DFT results

According to r²SCAN, TbNi2Ge2 (space group I4/mmm) (remark: without LO-TO splitting) has a highest-frequency Γ mode without LO–TO splitting of 260 1/cm.

At the r²SCAN level, Al4 C2 S1 Se1 (space group #82) (remark: without LO-TO splitting) shows a highest-frequency Γ mode without LO–TO splitting of 760 1/cm.

At the r2SCAN+rVV10 level, Al1 In1 S2 Se1 (space group #36) (remark: without LO-TO splitting) shows a highest-frequency Γ mode without LO–TO splitting of 481 1/cm.

At the r2SCAN+rVV10 level, rubidium tetrathiomolybdate (space group #62) (remark: without LO-TO splitting) shows a highest-frequency Γ mode without LO–TO splitting of 513 1/cm.

According to r²SCAN, Mg8ZnN6 (space group P63/mcm) (remark: has imaginary modes; without LO-TO splitting) has a highest-frequency Γ mode without LO–TO splitting of 670 1/cm.

According to r²SCAN, Ba1 F7 Na1 Zr1 (space group #62) (remark: without LO-TO splitting) has a highest-frequency Γ mode without LO–TO splitting of 543 1/cm.

According to r²SCAN, Cs2NaInF6 (space group Fm-3m) (remark: without LO-TO splitting) has a highest-frequency Γ mode without LO–TO splitting of 479 1/cm.

At the r2SCAN+U level, Ba1 F5 Ti1 (space group #15) (remark: without LO-TO splitting) shows a highest-frequency Γ mode without LO–TO splitting of 569 1/cm.

At the r²SCAN level, G-lanthanum disilicate (space group #14) (remark: without LO-TO splitting) shows a highest-frequency Γ mode without LO–TO splitting of 1090 1/cm.

According to r²SCAN, Ag1 B1 O8 S2 (space group #130) (remark: without LO-TO splitting) has a highest-frequency Γ mode without LO–TO splitting of 1392 1/cm.

Measurements on GaSe (P-6m2) find a highest zone-centre phonon of 308 cm⁻¹ (ε, 298 K, A1' mode, Raman). According to r2SCAN+rVV10, GaSe (space group P-6m2) (remark: without LO-TO splitting) has a highest-frequency Γ mode without LO–TO splitting of 310 1/cm.

At the r2SCAN+rVV10 level, As1 Sb1 Se1 Sn1 (space group #160) (remark: has imaginary modes; without LO-TO splitting) shows a highest-frequency Γ mode without LO–TO splitting of 255 1/cm.